First-principles data

stibnite Sb2S3 (Pnma), Ge on Sb's site, on the 4c site with 5 S neighbours at a mean 2.70 Å
functional: r²SCAN+rVV10
Bader charge on Ge for defect charge state q = +1: 1.38 e
Bader charge on Ge for defect charge state q = -1: 0.90 e